DFT results

tetragonal SrMg2Rh2 [I4/mmm], Pb_Mg, 1 in every 10 substituted; r2SCAN; lattice parameter a 4.349 Å; lattice parameter c 11.22 Å; mean distance between the dopant and its 4 nearest neighbours 2.694 Å; per-atom volume change ΔV/V0 1.153 %
Cs2Rb2Cd4SbAs3 [I4mm]; HSE06; theoretical bandgap energy 0.71 eV
cubic FeV2O4 [Fd-3m], Mn_V, 1 in every 8 substituted; HISS; total spin magnetic moment of the cell 2 μB; highest spin moment of any atom 3.744 μB
orthorhombic Ba2CdSb2 [Cmc2_1]; MACE-MPA-0 (machine-learned potential) (remark: without LO-TO splitting); highest-frequency Γ mode without LO–TO splitting 121 cm-1
tetragonal ScNi2Ge2 (1 0 0) [I4/mmm], d_slab = 3.9 Å; r2SCAN+rVV10; electronic DOS in a window of about ±0.2 eV centered on the Fermi energy 0.625 states/eV per atom
chalcopyrite AgInS2, Zr_Ag, 1 in every 10 substituted; r2SCAN (remark: doubtful: the moment doesn't fit the electron count, so bands are partly filled on this k-mesh); total spin magnetic moment of the cell 2.037 μB; highest spin moment of any atom 0.892 μB
BaSr2Ga2Al3 [P63/mmc], Hg substituting for Ga, 1 in 8; HSE06; electronic DOS in a window of about ±0.4 eV centered on the Fermi energy 0.330 states/eV per atom
CaTiIrGa [F-43m]; HSE06; lattice parameter a 6.415 Å; density 8.803 g cm⁻³; ⟨dNN⟩ 2.778 Å; average distance from Ti to its 8 nearest neighbors 2.778 Å